transition-state theory on optB88-vdW//r2SCAN+rVV10 (no better than guessing on published processes) run on clean (0001) surface of ruthenium in comparison with amorphous SiO2 bearing 4.1 OH per square nanometer, initial uptake of bis(cyclopentadienyl)ruthenium after the inhibitor (dimethylamino)trimethylsilane (100 Pa; a full layer wherever it stays), precursor partial pressure 10 Pa (remark: r2SCAN+rVV10 missed its lab check on sticking probabilities; first steps on ideal surfaces, not a film's selectivity; one patch of a glass that a learned potential made; the slab has a lower form; this approach missed its lab check on selectivity; uptake on Ru(0001) may be too high; uptake on SiO2 may be too high) finished: decadic logarithm of the uptake rate ratio r(Ru(0001))/r(SiO2) at 150 °C = 38.8, decadic logarithm of the uptake rate ratio r(Ru(0001))/r(SiO2) at 250 °C = 31.5